Calculated properties

| compound | symmetry | case | functional | remark | result |
|---|---|---|---|---|---|
| Pca2₁ ZrO2 with 6.25% Ti on the cation sites | - | epitaxially strained to the (001) plane of the polar phase at +1% biaxial strain, in its own lowest-energy orientation, single Zr30Ti2O64 SQS | r2SCAN | not checked against measurements | theoretical band gap (counting any defect levels) 3.48 eV |
| TiN(111), with a full layer of O in the places of the next N, and H on one O in three | - | surface O atom (bonded to 3 Ti; accepting an H bond from N; 0.1 Å below the adsorbate-free surface's top heavy atom) beside intact adsorbed NMe3, coverage 1.08 per nm² | r²SCAN+rVV10 | an idealized termination | O-Ti bond length (min) 2.03 Å; longest O–Ti bond 2.04 Å; d(H···A) of the H-bond accepted from N 1.31 Å |
| Rh adatom on Ru(0001) | - | - | transition-state theory on RPBE with r²SCAN+rVV10's prefactor | the same calculation in r2SCAN+rVV10 missed its lab check on barriers | site-to-site jump frequency per path along the easiest direction at 25 °C 2.2e+06 s⁻¹; site-to-site jump frequency per path along the easiest direction at 100 °C 3.9e+07 s⁻¹; site-to-site jump frequency per path along the easiest direction at 250 °C 1e+09 s⁻¹; site-to-site jump frequency per path along the easiest direction at 400 °C 6.3e+09 s⁻¹ |
| bond scission of adsorbed AlBr3 that gives AlBr2* and Br* on molybdenum (110) | - | - | harmonic transition-state theory on RPBE//rev-vdW-DF2 | the barrier may be too low, as DFT didn't follow the whole path; no saddle, as the path falls straight to the products; a reactant or product has no intact minimum | log10 of the backward rate constant in site⁻¹ s⁻¹ at 300 °C and unit coverages 8.2 |
| *Ti(N(CH3)2)2Cl2 + *AlCl3 → *Ti(N(CH3)2)2Cl + *AlCl4 on Al3Ti(110) (Al-terminated) | - | - | rev-vdW-DF2 | further bonds break past the saddle | dTS(Ti-Cl), breaking bond 3.02 Å; Cl-Al bond length in the transition state (forming bond) 2.70 Å; abs(ν_imag) at the TS, rigid slab 86 1/cm; net Bader charge on the adsorbate in the activated complex -2.59 e; ZPVE correction to the forward barrier height -0.05 eV |
| polar orthorhombic (Pca21) Hf0.5Zr0.5O2 with Ca on 3.12% of the cation sites and compensating vacancies on 1.56% of the O sites | - | (111) film at +1% biaxial strain, one quasi-random Zr16Hf15CaO63 cell, uniform polarization reversal with the polar and spacer layers swapping roles | LDA | the same calculation in r2SCAN+rVV10 missed its lab check; real films switch at far lower fields | intrinsic Ec from the steepest slope of the path (forward) 9.0 MV/cm; homogeneous-switching coercive field from the path's steepest slope, backward 9.4 MV/cm |
| the gas-phase dissociation SiFBrI2 → SiFI2 + Br | - | - | r²SCAN-D4//ωB97X-D3(BJ) | not checked against measurements | bond dissociation energy at 0 K 3.70 eV |
| α-cristobalite SiO2(101) with 4.9 single silanols per nm² | - | W atom (in F4HW; bonded to H and 4 F, and to 2 O of the surface) of the adsorbed product of the step O-WF5* + Si2H6 → O-WHF4* + SiH2(SiH3)F (earlier: WF6 binds at O-H and loses F as HF), coverage 0.61 per nm² | r²SCAN on r²SCAN+rVV10 geometries | the product may have lower forms; less sure, as electrons probably drifted into a level that the hole pulls down | atoms-in-molecules (AIM) charge on W with the core vacancy present and its charge counted 2.85 e; adsorbate's uptake of Bader electrons in response to core ionisation (overstates the charge transfer) 0.44 |
| the aqueous oxidation of the Si-Si bond of Si(SiH3)F2-SiH3 (a cluster model of silicon) by ClO⁻ | - | 3 further explicit waters, etchant at 1 mol/L, multistep oxidation | PBE0-D3(BJ)/SMD//B3LYP-D4 | this method missed its lab check; the change with temperature is unreliable; rough, as its top isn't a saddle | base-10 logarithm of the per-bond Eyring rate in s⁻¹ at 80 °C and an etchant concentration of 1 mol L⁻¹ 5.4 |
| ZrO2 | Pca21 | Ti on Zr's site | DD-RSH-CAM | this method missed its lab check on levels | zero-phonon energy for hole capture at a centre of charge -1 4.14 eV; Franck–Condon shift for hole capture at charge -1 1.29 eV; mean energy of the phonons coupled to hole capture by a centre of charge -1 69 meV; lower bound to the Huang-Rhys S factor for hole capture at a centre in charge state -1 18.8; ΔEb (classical, nonradiative hole capture, q = -1) 1.57 eV; emission peak energy for radiative hole capture in charge state -1 2.85 eV |
| bare a-InGaZnO4 | - | C atom (in C5H5Mg; bonded to H and 2 C) of reacted MgCp2 (split into C5H5Mg (on O and Zn) and C5H5 (on In)), surface coverage 0.86 nm⁻² | HSE06 ΔSCF on r²SCAN+rVV10 geometries | not checked against measurements; one small patch, and a learned potential made the glass; other products may be lower | C 1s binding energy minus that of C bonded to H, 2 C and Mg in gaseous MgCp2 -0.04 eV |
| W(C6H6)/W(110) | - | - | rev-vdW-DF2 | this method missed its lab check | formation energy w.r.t. W(s) + CH4(g) + H2(g) 5.65 eV |
| symmetric Ru(0001)/a-Al2O3/Ru(0001) capacitor structure | - | - | PBEsol | one small model of the interface | net electron gain of the electrode per interface area, Bader partitioning 0.08 per nm² |
| the gas-phase reaction GeH2(OMe2) → GeH2 + Me2O | - | - | a collision-limit estimate on PBE0-D3(BJ) | not checked against measurements | log10 k∞ (s⁻¹), upper bound, 200 °C 9.2; log10 k∞ (s⁻¹), upper bound, 300 °C 10.5; log10 k∞ (s⁻¹), upper bound, 400 °C 11.4 |
| gas-phase reaction SiMeCl3 + NH3 → SiMeCl2(NH2) + HCl | - | - | transition-state theory on ωB97M(2)//PBE0-D3(BJ) | not checked against measurements; the barrier from the reactants' complex may be much higher | log10 of the pseudo-first-order rate constant in s⁻¹ at 100 Pa of co-reactant and 200 °C -4.2; log10 of the pseudo-first-order rate constant in s⁻¹ at 100 Pa of co-reactant and 300 °C -3.0; log10 of the pseudo-first-order rate constant in s⁻¹ at 100 Pa of co-reactant and 400 °C -2.2 |
| solid Cu(C15H21N2)2 (C15H21N2 has SMILES CN=C(C=C(C)[N-]CC(C)C)c1ccccc1) | - | molecular crystal, space group C2/c, 2 formula units per primitive cell | r²SCAN-D4//rev-vdW-DF2 | the same calculation in rev-vdW-DF2 missed its lab check on differences between like compounds | magnitude of the static lattice energy (vibrations neglected) 164.1 kJ/mol; subl. enthalpy (298 K) 157.5 kJ/mol; D4 dispersion contribution to the static sublimation energy 119.8 kJ/mol |